Relaxed structures from a DFT study of S substituting for Mo at the coincidence interface of tetragonal MoSi2(110) with TiN(001)

They can include metastable forms and reference structures, such as a clean host or a free molecule. Learned potentials proposed many of the starting structures, and made any amorphous part.

A slab (Mo35N48SSi72Ti48), relaxed in r2SCAN with the first 42 atoms held:
204
Lattice="9.0347 0 0 -2.2909 11.755 0 0 0 33.37" pbc="T T F"
N 0.235 2.967 12.846
N 6.382 5.885 12.843
N 3.549 8.816 12.843
N 0.661 11.734 12.846
Ti 1.741 4.432 12.917
N 0.354 5.9 12.868
N 3.402 5.889 12.88
Ti 1.939 7.334 12.92
Ti -1.043 7.367 12.92
N 0.542 8.801 12.868
N 6.528 8.812 12.88
Ti -0.845 10.269 12.917
Ti 4.832 4.366 12.992
Ti 7.868 4.489 12.969
Ti 2.062 10.212 12.969
Ti 5.098 10.335 12.992
Ti 4.453 1.366 13.128
Ti 7.769 1.58 13.128
N 3.169 2.985 13.073
N 6.285 2.974 13.062
N -2.274 11.716 13.073
N 3.646 11.727 13.062
Ti 4.965 7.35 13.192
Ti 1.593 1.473 13.319
Si 2.808 0.728 15.532
Si 0.379 2.218 15.532
Mo 2.753 3.388 15.46
Mo 7.155 3.435 15.546
Si 0.463 4.778 15.491
Si 2.681 6.053 15.543
Si 7.25 8.648 15.543
Si 0.433 9.923 15.491
Mo -1.858 11.313 15.46
Mo 2.775 11.266 15.546
Si 4.943 4.86 15.604
Si 7.207 6.079 15.554
Si 2.724 8.622 15.554
Si 4.988 9.841 15.604
Si 7.232 0.849 15.675
Si 4.99 2.097 15.675
Mo 0.448 7.35 15.706
Mo 4.965 7.35 15.801
N 1.593 1.473 6.526
N 1.776 4.408 6.538
N 4.787 4.405 6.546
N 7.796 4.406 6.53
N -1.058 7.349 6.527
N 1.954 7.352 6.527
N 4.965 7.351 6.495
N -0.88 10.293 6.538
N 2.135 10.295 6.53
N 5.143 10.296 6.546
N 4.609 1.474 6.563
N 7.612 1.472 6.563
Ti 3.01 0.012 6.715
Ti 6.024 0.009 6.737
Ti 9.03 0.007 6.733
Ti 0.177 2.934 6.715
Ti 3.191 2.939 6.733
Ti 6.198 2.937 6.737
Ti 0.357 5.873 6.689
Ti 3.375 5.879 6.695
Ti 6.377 5.875 6.691
Ti 0.539 8.828 6.689
Ti 3.553 8.826 6.691
Ti 6.555 8.822 6.695
N -0.002 0.009 8.731
N 3.007 0.005 8.704
N 6.019 0.007 8.74
Ti 1.593 1.473 8.709
N 0.179 2.941 8.704
N 3.188 2.937 8.731
N 6.202 2.939 8.74
Ti 1.784 4.413 8.734
Ti 4.787 4.408 8.746
Ti 7.793 4.405 8.713
N 0.357 5.878 8.665
N 3.376 5.879 8.685
N 6.379 5.879 8.68
Ti 1.952 7.344 8.714
Ti -1.057 7.357 8.714
Ti 4.965 7.351 8.668
N 0.538 8.823 8.665
N 3.552 8.822 8.68
N 6.554 8.822 8.685
Ti -0.888 10.288 8.734
Ti 2.138 10.296 8.713
Ti 5.143 10.293 8.745
Ti 4.612 1.475 8.763
Ti 7.61 1.471 8.763
Ti 0.01 0.03 10.844
Ti 3.003 0.033 10.815
Ti 0.184 2.913 10.815
Ti 3.177 2.916 10.844
Ti 0.354 5.874 10.782
Ti 3.424 5.909 10.82
Ti 6.372 5.891 10.813
N 1.954 7.344 10.836
N -1.058 7.357 10.836
N 4.965 7.35 10.835
Ti 0.542 8.827 10.782
Ti 3.558 8.81 10.813
Ti 6.507 8.792 10.821
Ti 5.998 0.01 10.877
N 1.593 1.473 10.878
N 4.605 1.479 10.937
N 7.617 1.467 10.937
Ti 6.223 2.936 10.877
N 1.788 4.415 10.852
N 4.79 4.394 10.89
N 7.801 4.409 10.863
N -0.892 10.287 10.852
N 2.129 10.292 10.863
N 5.141 10.307 10.89
Si 6.106 0.144 17.826
Si 1.582 0.163 17.768
Mo 3.841 1.459 17.797
Mo 8.382 1.487 17.797
Si 1.605 2.783 17.77
Si 6.117 2.803 17.83
Si -0.691 4.097 17.778
Si 3.817 4.074 17.78
Mo 1.577 5.361 17.83
Si -0.675 6.699 17.825
Si 1.57 8.001 17.824
Mo -0.683 9.34 17.828
Si 1.587 10.604 17.777
Si 6.114 10.626 17.776
Mo 6.102 5.363 17.862
Si 3.818 6.699 17.871
Si 6.11 7.999 17.872
Mo 3.828 9.337 17.86
Si 2.731 0.822 20.081
Si 7.256 0.83 20.077
Si 0.456 2.126 20.078
Si 4.967 2.119 20.082
Mo 2.719 3.419 20.068
Mo 7.242 3.425 20.085
Si 0.464 4.742 20.087
Si 4.978 4.743 20.084
Si 2.689 6.03 20.1
Si 7.218 6.038 20.095
Mo 4.964 7.347 20.11
Mo 0.445 7.352 20.091
Si 2.712 8.659 20.092
Si 7.239 8.665 20.095
Si 0.433 9.957 20.076
Si 4.953 9.957 20.079
Mo -1.822 11.278 20.072
Mo 2.691 11.277 20.077
Si 1.587 0.161 22.334
Si 6.104 0.166 22.331
Mo 3.851 1.48 22.338
Mo 8.365 1.479 22.335
Si 1.593 2.787 22.333
Si 6.121 2.787 22.34
Si 3.832 4.086 22.337
Mo 1.577 5.392 22.345
Mo 3.829 9.309 22.342
Si 1.577 10.622 22.335
Si 6.095 10.618 22.336
Si -0.675 4.083 22.374
Mo 6.102 5.387 22.354
Si -0.666 6.696 22.361
Si 3.835 6.695 22.382
Si 1.569 7.99 22.351
Si 6.08 7.993 22.358
Mo -0.68 9.297 22.354
Si 2.742 0.826 24.61
Si 7.256 0.82 24.601
Si 0.454 2.098 24.605
Si 4.977 2.124 24.626
Mo 2.72 3.421 24.56
Mo 7.266 3.452 24.643
Si 4.988 4.741 24.604
Mo 0.45 7.344 24.634
Mo 4.947 7.338 24.624
Si 2.714 8.668 24.615
Si 7.219 8.686 24.634
Si 0.421 9.978 24.615
Si 4.928 9.961 24.615
Mo -1.829 11.269 24.561
Mo 2.697 11.28 24.568
Si 0.504 4.756 24.689
Si 2.662 6.013 24.717
Si 7.22 6.035 24.651
Si 6.071 0.161 26.837
Mo 8.339 1.405 26.759
Mo 3.836 1.532 26.756
Si 1.628 2.749 26.82
Si 3.831 4.132 26.777
Mo 6.102 5.43 26.8
Si -0.773 6.955 26.828
Mo 3.801 9.321 26.768
Mo -0.691 9.385 26.771
Si 6.091 10.614 26.824
Si 1.546 0.201 26.85
Si 6.129 2.801 26.919
Si -0.602 3.823 26.912
Si 3.872 6.679 26.878
Si 6.018 8.017 26.916
Si 1.524 8.217 26.854
Si 1.597 10.712 26.866
S -0.901 5.406 28.362

A slab (Mo35N48SSi72Ti48), relaxed in r2SCAN with the first 42 atoms held:
204
Lattice="9.0347 0 0 -2.2909 11.755 0 0 0 33.37" pbc="T T F"
N 0.235 2.967 12.846
N 6.382 5.885 12.843
N 3.549 8.816 12.843
N 0.661 11.734 12.846
Ti 1.741 4.432 12.917
N 0.354 5.9 12.868
N 3.402 5.889 12.88
Ti 1.939 7.334 12.92
Ti -1.043 7.367 12.92
N 0.542 8.801 12.868
N 6.528 8.812 12.88
Ti -0.845 10.269 12.917
Ti 4.832 4.366 12.992
Ti 7.868 4.489 12.969
Ti 2.062 10.212 12.969
Ti 5.098 10.335 12.992
Ti 4.453 1.366 13.128
Ti 7.769 1.58 13.128
N 3.169 2.985 13.073
N 6.285 2.974 13.062
N -2.274 11.716 13.073
N 3.646 11.727 13.062
Ti 4.965 7.35 13.192
Ti 1.593 1.473 13.319
Si 2.808 0.728 15.532
Si 0.379 2.218 15.532
Mo 2.753 3.388 15.46
Mo 7.155 3.435 15.546
Si 0.463 4.778 15.491
Si 2.681 6.053 15.543
Si 7.25 8.648 15.543
Si 0.433 9.923 15.491
Mo -1.858 11.313 15.46
Mo 2.775 11.266 15.546
Si 4.943 4.86 15.604
Si 7.207 6.079 15.554
Si 2.724 8.622 15.554
Si 4.988 9.841 15.604
Si 7.232 0.849 15.675
Si 4.99 2.097 15.675
Mo 0.448 7.35 15.706
Mo 4.965 7.35 15.801
N 1.593 1.473 6.526
N 1.776 4.408 6.538
N 4.787 4.405 6.546
N 7.796 4.406 6.53
N -1.058 7.349 6.527
N 1.954 7.352 6.527
N 4.965 7.35 6.495
N -0.88 10.293 6.538
N 2.135 10.295 6.53
N 5.143 10.296 6.546
N 4.609 1.474 6.563
N 7.612 1.472 6.563
Ti 3.01 0.012 6.715
Ti 6.024 0.009 6.737
Ti 9.03 0.006 6.733
Ti 0.177 2.934 6.715
Ti 3.191 2.939 6.733
Ti 6.198 2.937 6.737
Ti 0.357 5.873 6.689
Ti 3.376 5.879 6.695
Ti 6.377 5.875 6.691
Ti 0.539 8.828 6.689
Ti 3.553 8.826 6.691
Ti 6.555 8.822 6.695
N -0.002 0.009 8.731
N 3.007 0.005 8.704
N 6.019 0.007 8.741
Ti 1.593 1.473 8.709
N 0.179 2.941 8.704
N 3.188 2.937 8.732
N 6.202 2.939 8.74
Ti 1.784 4.413 8.734
Ti 4.787 4.408 8.746
Ti 7.793 4.405 8.714
N 0.357 5.878 8.665
N 3.376 5.879 8.685
N 6.379 5.879 8.68
Ti 1.952 7.344 8.714
Ti -1.057 7.357 8.714
Ti 4.965 7.351 8.668
N 0.538 8.823 8.665
N 3.551 8.822 8.68
N 6.554 8.821 8.685
Ti -0.888 10.287 8.734
Ti 2.138 10.296 8.714
Ti 5.143 10.293 8.746
Ti 4.612 1.475 8.763
Ti 7.609 1.471 8.763
Ti 0.01 0.03 10.844
Ti 3.002 0.033 10.816
Ti 0.184 2.913 10.816
Ti 3.177 2.916 10.844
Ti 0.354 5.874 10.782
Ti 3.424 5.909 10.821
Ti 6.372 5.891 10.813
N 1.954 7.344 10.836
N -1.058 7.357 10.836
N 4.965 7.35 10.835
Ti 0.542 8.827 10.782
Ti 3.558 8.809 10.813
Ti 6.507 8.792 10.821
Ti 5.998 0.01 10.878
N 1.593 1.473 10.878
N 4.605 1.479 10.937
N 7.617 1.467 10.937
Ti 6.224 2.936 10.877
N 1.788 4.414 10.852
N 4.79 4.394 10.89
N 7.801 4.409 10.863
N -0.892 10.287 10.852
N 2.129 10.292 10.863
N 5.14 10.307 10.89
Si 6.107 0.143 17.83
Si 1.582 0.162 17.769
Mo 3.841 1.458 17.797
Mo 8.382 1.486 17.797
Si 1.606 2.782 17.77
Si 6.116 2.802 17.828
Si -0.692 4.095 17.78
Si 3.816 4.073 17.779
Mo 1.576 5.361 17.828
Si -0.675 6.698 17.823
Si 1.572 8.001 17.823
Mo -0.68 9.339 17.829
Si 1.588 10.605 17.78
Si 6.115 10.627 17.78
Mo 6.102 5.362 17.861
Si 3.818 6.699 17.87
Si 6.112 8.001 17.87
Mo 3.83 9.337 17.86
Si 2.735 0.821 20.089
Si 7.255 0.828 20.084
Si 0.457 2.124 20.078
Si 4.969 2.115 20.08
Mo 2.717 3.423 20.067
Mo 7.238 3.419 20.085
Si 0.462 4.736 20.079
Si 4.977 4.74 20.083
Si 2.692 6.029 20.094
Si 7.217 6.037 20.093
Mo 0.449 7.347 20.093
Mo 4.965 7.349 20.103
Si 2.714 8.662 20.096
Si 7.241 8.668 20.095
Si 0.436 9.96 20.075
Si 4.955 9.96 20.086
Mo -1.82 11.28 20.074
Mo 2.694 11.276 20.078
Si 1.597 0.161 22.347
Si 6.105 0.167 22.348
Mo 3.851 1.473 22.329
Mo 8.374 1.471 22.343
Si 1.603 2.778 22.334
Si -0.685 4.073 22.35
Si 3.837 4.069 22.344
Mo 1.584 5.376 22.349
Mo 6.099 5.383 22.343
Si 3.844 6.701 22.35
Si 6.085 8 22.348
Mo -0.685 9.312 22.341
Si 1.577 10.622 22.344
Si 6.105 2.777 22.373
Si -0.669 6.695 22.352
Si 1.566 7.997 22.355
Mo 3.83 9.318 22.35
Si 6.107 10.625 22.353
Si 2.769 0.833 24.574
Si 7.275 0.829 24.605
Si 0.469 2.106 24.608
Mo 2.717 3.422 24.602
Mo 7.213 3.421 24.612
Si 0.458 4.749 24.638
Si 4.985 4.745 24.608
Si 2.689 6.042 24.626
Si 7.203 6.039 24.634
Mo 0.445 7.343 24.583
Mo 4.965 7.353 24.576
Si 2.716 8.665 24.637
Si 7.235 8.654 24.609
Si 0.435 9.964 24.648
Si 4.956 9.952 24.622
Mo -1.778 11.282 24.623
Mo 2.705 11.267 24.586
Si 4.926 2.08 24.738
Mo -0.711 9.261 26.744
Si 6.209 0.145 26.794
Mo 8.426 1.489 26.758
Si 1.459 2.933 26.83
Si 3.803 4.178 26.81
Mo 1.59 5.407 26.785
Mo 6.071 5.392 26.779
Mo 3.823 9.354 26.777
Si 6.139 2.768 26.878
Si -0.756 4.087 26.906
Si -0.656 6.711 26.855
Si 3.867 6.753 26.859
Si 1.53 7.993 26.891
Si 6.049 7.965 26.863
Si 1.584 10.554 26.907
Si 6.087 10.592 26.901
Si -0.903 11.75 27.129
S 3.199 0.426 28.242

A slab (Mo35N48SSi72Ti48), relaxed in r2SCAN with the first 42 atoms held:
204
Lattice="9.0347 0 0 -2.2909 11.755 0 0 0 33.37" pbc="T T F"
N 0.235 2.967 12.846
N 6.382 5.885 12.843
N 3.549 8.816 12.843
N 0.661 11.734 12.846
Ti 1.741 4.432 12.917
N 0.354 5.9 12.868
N 3.402 5.889 12.88
Ti 1.939 7.334 12.92
Ti -1.043 7.367 12.92
N 0.542 8.801 12.868
N 6.528 8.812 12.88
Ti -0.845 10.269 12.917
Ti 4.832 4.366 12.992
Ti 7.868 4.489 12.969
Ti 2.062 10.212 12.969
Ti 5.098 10.335 12.992
Ti 4.453 1.366 13.128
Ti 7.769 1.58 13.128
N 3.169 2.985 13.073
N 6.285 2.974 13.062
N -2.274 11.716 13.073
N 3.646 11.727 13.062
Ti 4.965 7.35 13.192
Ti 1.593 1.473 13.319
Si 2.808 0.728 15.532
Si 0.379 2.218 15.532
Mo 2.753 3.388 15.46
Mo 7.155 3.435 15.546
Si 0.463 4.778 15.491
Si 2.681 6.053 15.543
Si 7.25 8.648 15.543
Si 0.433 9.923 15.491
Mo -1.858 11.313 15.46
Mo 2.775 11.266 15.546
Si 4.943 4.86 15.604
Si 7.207 6.079 15.554
Si 2.724 8.622 15.554
Si 4.988 9.841 15.604
Si 7.232 0.849 15.675
Si 4.99 2.097 15.675
Mo 0.448 7.35 15.706
Mo 4.965 7.35 15.801
S 0.367 5.883 3.961
Ti 0.359 5.879 6.091
N 1.593 1.478 6.533
N 4.97 7.355 6.504
N -0.88 10.291 6.545
N 2.134 10.292 6.538
N 4.607 1.475 6.569
N 7.612 1.477 6.571
N 1.774 4.41 6.603
N 4.783 4.404 6.555
N 7.785 4.399 6.575
N -1.059 7.35 6.592
N 1.965 7.363 6.57
N 5.146 10.298 6.554
Ti 3.008 0.01 6.713
Ti 6.023 0.01 6.738
Ti 9.031 0.01 6.729
Ti 3.192 2.938 6.727
Ti 6.186 2.93 6.733
Ti 0.182 2.955 6.703
Ti 3.363 5.881 6.685
Ti 6.39 5.877 6.681
Ti 0.54 8.816 6.679
Ti 3.562 8.832 6.688
Ti 6.552 8.823 6.69
N 0.003 0.016 8.727
N 3.003 0.001 8.701
N 6.019 0.008 8.74
Ti 1.602 1.483 8.707
N 0.178 2.943 8.697
N 3.182 2.945 8.722
N 6.209 2.948 8.731
Ti 1.754 4.443 8.727
Ti 4.781 4.403 8.739
Ti 7.84 4.451 8.711
N 0.357 5.88 8.694
N 3.378 5.883 8.677
N 6.378 5.878 8.672
Ti -1.028 7.325 8.706
Ti 1.909 7.304 8.71
Ti 4.973 7.36 8.667
N 0.54 8.823 8.659
N 3.548 8.817 8.673
N 6.561 8.816 8.676
Ti -0.898 10.279 8.731
Ti 2.144 10.297 8.711
Ti 5.147 10.302 8.747
Ti 4.608 1.469 8.764
Ti 7.605 1.473 8.758
Ti 0.013 0.033 10.836
Ti 3.001 0.032 10.812
Ti 0.185 2.918 10.811
Ti 3.177 2.918 10.847
Ti 0.358 5.875 10.837
Ti 3.422 5.91 10.811
Ti 6.372 5.89 10.804
N 1.95 7.343 10.837
N -1.055 7.358 10.837
N 4.966 7.351 10.834
Ti 0.541 8.825 10.775
Ti 3.557 8.808 10.81
Ti 6.506 8.791 10.823
Ti 5.999 0.013 10.866
N 1.594 1.476 10.877
N 4.605 1.48 10.938
N 7.617 1.469 10.935
Ti 6.225 2.938 10.872
N 1.784 4.416 10.851
N 4.79 4.395 10.888
N 7.807 4.414 10.863
N -0.892 10.287 10.851
N 2.129 10.291 10.863
N 5.141 10.307 10.891
Si 6.106 0.144 17.828
Si 1.582 0.163 17.77
Mo 3.841 1.458 17.797
Mo 8.382 1.487 17.797
Si 1.605 2.783 17.771
Si 6.116 2.802 17.83
Si -0.691 4.096 17.778
Si 3.816 4.073 17.779
Mo 1.577 5.361 17.828
Si -0.675 6.699 17.824
Si 1.571 8.002 17.824
Mo -0.682 9.341 17.828
Si 1.587 10.605 17.779
Si 6.115 10.627 17.778
Mo 6.102 5.362 17.859
Si 3.818 6.699 17.87
Si 6.111 8.001 17.871
Mo 3.829 9.338 17.861
Si 2.731 0.822 20.085
Si 7.256 0.829 20.083
Si 0.456 2.125 20.082
Si 4.966 2.117 20.086
Mo 2.72 3.417 20.067
Mo 7.241 3.424 20.082
Si 0.464 4.74 20.081
Si 4.977 4.742 20.079
Si 2.69 6.031 20.096
Si 7.218 6.038 20.091
Mo 4.965 7.348 20.105
Mo 0.447 7.354 20.086
Si 2.715 8.661 20.092
Si 7.24 8.667 20.095
Si 0.435 9.96 20.079
Si 4.955 9.959 20.081
Mo -1.821 11.279 20.073
Mo 2.692 11.279 20.082
Si 1.589 0.16 22.345
Si 6.106 0.165 22.345
Mo 3.848 1.481 22.349
Mo 8.369 1.474 22.339
Si 1.594 2.788 22.338
Si 6.119 2.786 22.345
Si 3.831 4.084 22.339
Mo 1.582 5.388 22.333
Mo 6.099 5.388 22.345
Si -0.667 6.694 22.345
Si 1.573 7.994 22.345
Mo 3.835 9.311 22.343
Si 1.579 10.623 22.347
Si 6.099 10.62 22.345
Si -0.673 4.082 22.365
Si 3.838 6.697 22.371
Si 6.083 7.997 22.354
Mo -0.68 9.304 22.352
Si 2.747 0.825 24.633
Si 7.266 0.827 24.627
Si 0.45 2.11 24.612
Si 4.974 2.115 24.636
Mo 2.717 3.433 24.584
Mo 7.258 3.44 24.61
Si 4.989 4.744 24.611
Si 7.212 6.037 24.611
Mo 0.449 7.348 24.586
Mo 4.943 7.341 24.612
Si 2.717 8.673 24.614
Si 7.229 8.667 24.639
Si 0.421 9.958 24.636
Si 4.937 9.956 24.628
Mo -1.823 11.265 24.585
Mo 2.701 11.273 24.585
Si 0.499 4.76 24.677
Si 2.665 6.02 24.677
Si 6.089 0.151 26.849
Mo 3.849 1.502 26.781
Mo 8.38 1.456 26.776
Si 1.618 2.725 26.819
Si 3.851 4.079 26.809
Mo 6.101 5.39 26.761
Si -0.686 6.703 26.81
Si 1.55 8.057 26.821
Mo -0.682 9.28 26.783
Mo 3.822 9.327 26.777
Si 1.568 0.138 26.877
Si 6.154 2.816 26.899
Si -0.704 4.072 26.883
Si 3.87 6.708 26.884
Si 6.047 7.966 26.902
Si 1.6 10.646 26.877
Si 6.113 10.632 26.85
